amorphous In-Ga oxide (In:Ga = 1:2), Ga atom (bonded to 5 O; 3.80 Å from the defect) at an O vacancy holding one H (charge -1; as H on metal; the missing O was bonded to 4 Ga; nearest metals Ga at 1.7 Å, Ga at 2.0 Å, Ga at 2.2 Å, Ga at 2.2 Å and Ga at 3.3 Å) by DFT (r2SCAN) (remark: not checked against measurements; a learned potential made the glass; it may ionize in a larger cell; metals trap two of the electrons, and in HSE06 such forms are almost never as stable as charge +1; without the cell's charged background, about 0.2 eV higher per unit of positive charge; with the core hole its sign may differ) => initial-state Ga 1s core-level binding energy shift relative to the Ga average in the defect-free film 0.07 eV, Ga 1s binding energy shift without final-state effects, relative to the same atom in the absence of the defect 0.09 eV
zinc-blende GaAs (space group F-43m), vacancy of As next to interstitial H, charge +1, spin 1/2, about Cs symmetry, nucleus: As with 4 Ga at 2.44 to 2.48 Å, 2.48 Å from the atom with the most spin, mean of 2 alike by hybrid DFT (HSE06) (remark: this charge is never the stable one; the isotropic part lacks core polarization; in a test radical the isotropic part was over 25% off the all-electron value) => smallest-magnitude principal value of the ⁷⁵As hyperfine tensor 55.1 MHz, ⁷⁵As principal hyperfine coupling constant of intermediate magnitude 59.0 MHz, ⁷⁵As principal hyperfine coupling constant of largest magnitude 91.7 MHz
BH3/Ge(100)-p(2×2), clean surface with buckled dimers, coverage 0.78 per nm², intact by HSE06-D3//r2SCAN+rVV10 (remark: the same calculation in r2SCAN+rVV10 missed its lab check) => adsorption energy with respect to 1/2 B2H6(g) -0.37 eV
H-terminated Si(110) (apart from the reaction site), band of the bend of SiH bonded to three Si (mixed with the bend of SiH bonded to Ge and two Si; 2 modes per cell) at the reacting site after the step SiH2Cl2(g) → SiHCl2* + H* (at two bonded surface atoms (bare Ge and bare Ge)), 1.3 nm² cell by DFT (PBEsol) (remark: the product may have lower forms) => intensity-weighted ⟨ν̃_harm⟩ 595 cm-1
clean Si-Co-Si trilayer-terminated CoSi2(111), surface Si atom (bonded to 3 Co and 3 Si, and to 2 C of the adsorbate; 0.2 Å below the adsorbate-free surface's top heavy atom; one of 3 alike) beside intact adsorbed benzene, coverage 0.91 per nm² by r2SCAN on r2SCAN+rVV10 geometries => Bader charge on Si in the ground state 1.12 e, Q_Bader of Si (final state, incl. core-hole charge) -0.07 e
the aqueous equilibrium [Ce(C2H4NO2)(H2O)7]²⁺ + C2H4NO2⁻ ⇌ [Ce(C2H4NO2)2(H2O)5]⁺ + 2 H2O, ligand, in any protonation state: glycinate by ωB97M-V/C-PCM//B3LYP-D4 with no outer waters (remark: the same calculation in ωB97M-V/SMD missed its lab check) => log10 of the complex formation constant at 25 °C 15.8
gas-phase dissociative electron attachment e⁻ + Ta(OMe)2 → Ta(OMe) + OCH3⁻ by PBE0-D3(BJ)//ωB97X-D3(BJ) (remark: not checked against measurements; a ground state's spin is unsure) => thermochemical threshold at 0 K 3.88 eV
amorphous InGaZnO4, O atom (bonded to 1 In and 3 Ga; 2.99 Å from the defect) at an O vacancy (charge +2; the missing O was bonded to 1 In, 2 Ga and 1 Zn; nearest metals Ga at 2.2 Å, Ga at 2.2 Å, In at 2.3 Å, Zn at 2.7 Å and In at 3.3 Å) by DFT (r2SCAN) (remark: such values missed their lab check; a learned potential made the glass) => C_Q(¹⁷O) 2.99 MHz, asymmetry η_Q of the quadrupole coupling tensor 0.17
β-silicon nitride (space group P6_3/m, #176), silicon on the nitrogen site neighboring an oxygen dopant on a nitrogen site, in its lowest form at each charge by DFT (r2SCAN) (remark: not checked against measurements) => ΔV_rel (q = -1, E_F = E_V) 16.8 Å³, ΔV_rel (q = -1, E_F = E_C) 14.5 Å³
hydrogen-covered (0001) surface of 4H-SiC, neutral N atom on Si's site, 0.98 nm² cell by HSE06-D3(BJ)//r2SCAN+rVV10 (remark: r2SCAN+rVV10 missed its lab check; includes a rearrangement of the surface; the dopant has lost some of that site's bonds) => segregation energy from the fifth atomic layer to the top atomic layer (negative if favourable) -2.21 eV, segregation energy from the fifth atomic layer to the third atomic layer (negative if favourable) -0.31 eV
clean (010)-oriented NiSi surface (Pnma convention, b shorter than a and c), Mo atom (in C5MoO5; bonded to 5 C, and to Si and 2 Ni of the surface) of reacted Mo(CO)6 (split into C5MoO5 (on Ni and Si) and CO (on Ni)), coverage 0.89 per nm² by PBEsol ΔSCF on r2SCAN+rVV10 geometries (remark: its lab check passed, but had no case like this; the thin slab distorts; the surface is metastable, as it has a lower form; its calibration, in a metal, may not carry over; other products may be lower; less sure for a transition metal in a compound) => Mo 3d5/2 BE (vs. E_F, one-point calibration to experiment) 228.06 eV
diffusion of the Co vacancy along the coincidence interface of B20 CoSi(001) with Ti-terminated TiN(111), matched at 6:15 surface cells, rotated by 0°, TiN strained by 1.5% and -2.4% by DFT (r2SCAN) (remark: this method missed its lab check; an idealized interface; the host has moments that may be an artifact; not relaxed in its magnetic state; the saddle's electronic state is unsure; the interface was relaxed in a higher electronic state) => lowest-direction migration energy relative to bulk -0.62 eV, migration barrier in the easiest direction minus the bulk's, plus the segregation energy -0.89 eV
bare Mo(110) surface, reaction C5H7N2* + H2 → IMe + H* at a full inhibitor layer of 1,3-dimethylimidazol-2-ylidene (bound by IMe → C5H7N2* + ½ H2; 2.6 per nm²), 1.54 nm² cell, gas at 10 Pa by transition-state theory on r2SCAN+rVV10 (remark: this method missed its lab check on layers' densities and losses) => Arrhenius-form activation energy for release of the gaseous product from the surface at 250 °C 2.97 eV, log10 of the pre-exponential of the product desorption step in s⁻¹ at 250 °C 19.6, base-10 logarithm of the product desorption rate constant in s⁻¹ at 250 °C -9.0
bare Cu(111), reaction Hf(NEtMe)4 → C12H31HfN4* + H* (by C-H scission; Hf(NEtMe)4 = tetrakis(ethylmethylamido)hafnium) at a full inhibitor layer of acetic acid (bound by AcOH → C2H3O2* + ½ H2; 6.7 per nm²), less one molecule per cell,, 1.48 nm² cell by optB88-vdW//r2SCAN+rVV10 (remark: not checked against measurements; an unconfirmed saddle; the inhibitors move aside, over an unknown barrier) => transition-state energy relative to the separated reactants 0.53 eV, ΔE‡ (from the adsorbed state) 1.51 eV, ΔE_TS = E_TS(with inhibitor) − E_TS(without inhibitor), best site on each surface 1.45 eV
Σ19 (532)[-111] symmetric tilt grain boundary in fcc Al by PBEsol + Landauer transport (remark: the same calculation in r2SCAN missed its lab check) => area-specific resistance 0.313 fΩ m², average electron reflection coefficient 31.8 %, Landauer conductance per unit area 1.015 ×10¹⁵ S/m²
the gas-phase reaction La(NMe2)3 → LaH(NMe2)2 + MeN=CH2 by CCSD(T)//PBE0-D3(BJ) (remark: not checked against measurements; the saddle lies below the separated products) => Δ‡H at 298 K (one step) 107.2 kJ/mol
gaseous InMe2(OMe2), name: (dimethyl ether)dimethylindium by ωB97M-V//ωB97X-D3(BJ) (remark: not checked against measurements) => AIE 5.01 eV
amorphous HfO2 film surface with an areal OH density of 6.7/nm², reaction AsH3 → AsH2* + H*, 1.19 nm² cell by optB88-vdW//r2SCAN+rVV10 (remark: r2SCAN+rVV10 missed its lab check on barriers; one patch of a glass that a learned potential made) => ΔE‡ (from the adsorbed state) 1.96 eV, transition-state energy relative to the separated reactants 1.42 eV
gas-phase reaction ZrEtCl3 → ZrHCl3 + C2H4 by transition-state theory on ωB97M(2)//PBE0-D3(BJ) (remark: not checked against measurements; the saddle lies below the separated products) => log10(k∞/s⁻¹) at 200 °C -1.3, log10(k∞/s⁻¹) at 300 °C 1.2, log10(k∞/s⁻¹) at 400 °C 2.9
gas-phase dissociative ionization e⁻ + BMe2(iPr) → BMe(iPr) + CH3⁺ + 2 e⁻ by ωB97M-V//ωB97X-D3(BJ) (remark: not checked against measurements) => thermochemical threshold at 0 K 14.22 eV
wurtzite gallium(III) nitride, hydrogen interstitial defect neighboring a germanium dopant on a gallium site, net spin 1 μB at charge +1 and 0 μB at charge 0, in a metastable form at charge 0 by DFT (r2SCAN) (remark: one charge is never the lowest (negative U); the pair isn't bound at some charges; such values missed their lab check) => relaxation energy in charge state +1, from the equilibrium geometry of charge state 0 0.78 eV, dimensionless Huang–Rhys coupling constant S for the defect relaxing in charge state +1 from its charge 0 geometry 21, effective phonon energy ħΩ in charge state +1, along the +1/0 configuration coordinate 33 meV, relaxation energy in charge state 0, from the equilibrium geometry of charge state +1 0.70 eV, dimensionless Huang–Rhys coupling constant S for the defect relaxing in charge state 0 from its charge +1 geometry 18, effective phonon energy ħΩ in charge state 0, along the +1/0 configuration coordinate 34 meV
an isolated pair of neutral Ge and As atoms, lowest electronic state found, relative to the separate atoms by scalar-relativistic Hartree-Fock (remark: not checked against measurements) => interaction potential at an internuclear distance of 0.6 Å 938.8 eV, interaction potential at an internuclear distance of 0.7 Å 548.8 eV, interaction potential at an internuclear distance of 0.8 Å 308.1 eV, interaction potential at an internuclear distance of 0.9 Å 181.1 eV, interaction potential at an internuclear distance of 1 Å 111.4 eV, interaction potential at an internuclear distance of 1.1 Å 70.87 eV
wurtzite GaN alloyed with Mg and Nb at 25% and 12.5% of the cation sites, respectively, stress-free, one quasi-random Ga30Mg12Nb6N48 cell by hybrid DFT (HSE06) (remark: not checked against measurements) => static dielectric constant perpendicular to c at fixed strain 10.59, ε_∥(0) for E ∥ c at fixed strain 12.61
a vacancy of W in free-standing monolayer WSe2 (2H) under 4% biaxial tension by r2SCAN+rVV10 (remark: not checked against measurements) => neutral defect formation energy referenced to bcc W 4.70 eV, E_form of the neutral defect, W-rich 4.70 eV, E_form of the neutral defect, Se-rich 3.22 eV